| compound | case | functional | remark | ΔEB(O 1s, initial state) with respect to the pristine-film O average [eV] | initial-state O 1s core-level binding energy shift relative to the same atom in the defect-free structure [eV] |
|---|---|---|---|---|---|
| amorphous InGaZnO4 of low density (5.24 g/cm³) | O atom (bonded to 2 In, 1 Ga and 1 Zn; 2.97 Å from the defect) at an O vacancy holding two H (charge +2; as one H on metal and a hydroxyl; the missing O was bonded to 2 In and 1 Ga; nearest metals Ga at 1.8 Å, In at 2.3 Å, In at 2.4 Å, Ga at 3.2 Å and In at 3.4 Å) | r2SCAN | not checked against measurements; a learned potential made the glass; without the cell's charged background, about 0.2 eV higher per unit of positive charge; with the core hole its sign may differ | 0.61 | 0.09 |